[BEEF-vdW on rescaled rev-vdW-DF2 geometries] interstitial N beneath the Si-terminated (10-11) surface of hexagonal MoSi2, the most weakly bound atom of an adsorbed layer of 5.6 N atoms/nm² (4 per cell), with the others left on the surface, most stable site up to 2.15 Å deep (remark: the same calculation in rev-vdW-DF2 missed its lab check on pure metals; the layer reconstructs the surface, and other reconstructions may be lower; metastable, as a structure with another adatom moved lies lower; reference state: metastable, as a structure with another adatom moved lies lower): energy relative to the adsorbed state N* = 0.71 eV
[harmonic transition-state theory on rev-vdW-DF2] cleavage of adsorbed SiHCl3 to adsorbed SiHCl2 plus adsorbed Cl on Ru/Si-terminated CsCl-type RuSi(110) precovered to 2.1 tmm per nm², 0.97 nm² cell, tmm: trimethylenemethane (remark: this method missed its lab check on clean surfaces' barriers; it may split as it lands): log10 of the forward rate coefficient in s⁻¹ at 200 °C = 5.3, log10 of the forward rate coefficient in s⁻¹ at 300 °C = 6.5, log10 of the forward rate coefficient in s⁻¹ at 400 °C = 7.3
[HSE06 on r2SCAN geometries] amorphous indium-zinc oxide (1:5 In:Zn), O atom (bonded to 1 In and 4 Zn; to 4 Zn without the defect; 3.75 Å from the defect) at an O vacancy holding two H (charge +2; as one H on metal and a hydroxyl; the missing O was bonded to 2 In and 2 Zn; nearest metals Zn at 1.8 Å, In at 2.4 Å, In at 2.4 Å, Zn at 2.8 Å and Zn at 3.6 Å) (remark: such values missed their lab check; a learned potential made the glass): ¹⁷O quadrupolar coupling constant C_Q = 2.83 MHz
[RPBE//rev-vdW-DF2] surface reaction CH3CH2I_ads → CH2CH2I_ads + H_ads on Mo(110) with 5.3 × 10¹⁴ cm⁻² of preadsorbed I, 1.12 nm² cell (remark: the barrier may be too high, as the path starts above the reactants' lowest state; the clean surface's value is doubtful; the saddle is mainly another motion than the bond's breaking; further bonds break past the saddle): ΔE_TS relative to the clean surface (gas-phase reference for both) = 1.55 eV